First-principles data

| formula | space group | case | theory | remark | result |
|---|---|---|---|---|---|
| strontium cadmium uranium oxide (Sr$_{2}$CdUO$_{6}$) | P2$_{1}$/c | at T = 300 K | r²SCAN | - | κ$_{ph}$ 2.7 W m⁻¹ K⁻¹; isotopically pure lattice thermal conductivity 2.7 W m⁻¹ K⁻¹; lattice thermal conductivity of a polycrystal with 100 nm grains 2.2 W m⁻¹ K⁻¹; lattice thermal diffusivity 1.2 mm²/s; isochoric volumetric heat capacity 2.34 MJ/(m³ K); heat-capacity-weighted anharmonic phonon linewidth as a percentage of frequency 3.9 |
| CsAs$_{4}$O$_{6}$I | P6/mmm | at T = 600 K | r²SCAN+rVV10 | - | κ$_{ph}$ 2.7 W m⁻¹ K⁻¹; isotopically pure lattice thermal conductivity 2.7 W m⁻¹ K⁻¹; lattice thermal conductivity of a polycrystal with 100 nm grains 2.4 W m⁻¹ K⁻¹; lattice thermal diffusivity 1.3 mm²/s; isochoric volumetric heat capacity 1.99 MJ/(m³ K); heat-capacity-weighted anharmonic phonon linewidth as a percentage of frequency 4.4 |
| CrAsTe | P2$_{1}$3 | at T = 600 K | r²SCAN | - | κ$_{ph}$ 7.3 W m⁻¹ K⁻¹; isotopically pure lattice thermal conductivity 7.4 W m⁻¹ K⁻¹; lattice thermal conductivity of a polycrystal with 100 nm grains 4.4 W m⁻¹ K⁻¹; lattice thermal diffusivity 3.9 mm²/s; isochoric volumetric heat capacity 1.88 MJ/(m³ K); heat-capacity-weighted anharmonic phonon linewidth as a percentage of frequency 1.1 |
| D022 TaNi$_{3}$ | - | at T = 600 K | r²SCAN | metallic, and in good metals electrons carry most of the heat; by r2SCAN, their part is 76 W/(m K) at 300 K; the lattice part leaves out scattering by electrons, so may be too high | lattice thermal conductivity along the a axis 7.4 W m⁻¹ K⁻¹; lattice contribution to the b-axis thermal conductivity 7.4 W m⁻¹ K⁻¹; LTC along the c-axis 6.3 W m⁻¹ K⁻¹ |
| ordered InAs$_{0.5}$P$_{0.5}$ | P$\bar{4}$m2 | at T = 600 K | r²SCAN+rVV10 | - | lattice thermal conductivity along the a axis 14 W m⁻¹ K⁻¹; lattice contribution to the b-axis thermal conductivity 14 W m⁻¹ K⁻¹; LTC along the c-axis 13 W m⁻¹ K⁻¹ |
| platinum telluride (PtTe) | R$\bar{3}$m | at T = 600 K | r²SCAN+rVV10 | metallic, and in good metals electrons carry most of the heat; by r2SCAN, their part is 55 W/(m K) at 300 K; the lattice part leaves out scattering by electrons, so may be too high | κ$_{ph}$ 4.2 W m⁻¹ K⁻¹; isotopically pure lattice thermal conductivity 4.2 W m⁻¹ K⁻¹; lattice thermal conductivity of a polycrystal with 100 nm grains 2.9 W m⁻¹ K⁻¹; lattice thermal diffusivity 2.4 mm²/s; isochoric volumetric heat capacity 1.79 MJ/(m³ K); heat-capacity-weighted anharmonic phonon linewidth as a percentage of frequency 1.5 |
| terbium aluminium borate (TbAl$_{3}$(BO$_{3}$)$_{4}$) | R32 | at T = 600 K | r²SCAN | - | lattice thermal conductivity along the a axis 5.2 W m⁻¹ K⁻¹; lattice contribution to the b-axis thermal conductivity 5.2 W m⁻¹ K⁻¹; LTC along the c-axis 5.0 W m⁻¹ K⁻¹ |
| Ti-Pt-In-Bi compound Ti$_{2}$Pt$_{2}$InBi | I$\bar{4}$2d | at T = 300 K | r²SCAN | - | lattice thermal conductivity along the a axis 8.7 W m⁻¹ K⁻¹; lattice contribution to the b-axis thermal conductivity 8.7 W m⁻¹ K⁻¹; LTC along the c-axis 8.1 W m⁻¹ K⁻¹ |
| cupric chromite (CuCr$_{2}$O$_{4}$) | I4$_{1}$/amd | at T = 600 K | r²SCAN+U | - | lattice thermal conductivity along the a axis 3.5 W m⁻¹ K⁻¹; lattice contribution to the b-axis thermal conductivity 3.5 W m⁻¹ K⁻¹; LTC along the c-axis 3.0 W m⁻¹ K⁻¹ |
| Ag2MgGeS4 | Pmn21 | at 300 K | r²SCAN | - | lattice thermal conductivity along the a axis 1.4 W m⁻¹ K⁻¹; lattice contribution to the b-axis thermal conductivity 0.71 W m⁻¹ K⁻¹; LTC along the c-axis 0.94 W m⁻¹ K⁻¹ |
| manganese palladium oxide (Mn$_{2}$Pd$_{3}$O$_{8}$) | C2/m | at T = 300 K | r²SCAN+U | - | κ$_{ph}$ 17 W m⁻¹ K⁻¹; isotopically pure lattice thermal conductivity 17 W m⁻¹ K⁻¹; lattice thermal conductivity of a polycrystal with 100 nm grains 8.7 W m⁻¹ K⁻¹; lattice thermal diffusivity 6.3 mm²/s; isochoric volumetric heat capacity 2.67 MJ/(m³ K); heat-capacity-weighted anharmonic phonon linewidth as a percentage of frequency 1.1 |
| barium magnesium phosphide (BaMg$_{2}$P$_{2}$) | P$\bar{3}$m1 | at T = 300 K | r²SCAN+rVV10 | - | κ$_{ph}$ 6.8 W m⁻¹ K⁻¹; isotopically pure lattice thermal conductivity 7.0 W m⁻¹ K⁻¹; lattice thermal conductivity of a polycrystal with 100 nm grains 4.0 W m⁻¹ K⁻¹; lattice thermal diffusivity 4.5 mm²/s; isochoric volumetric heat capacity 1.51 MJ/(m³ K); heat-capacity-weighted anharmonic phonon linewidth as a percentage of frequency 1.1 |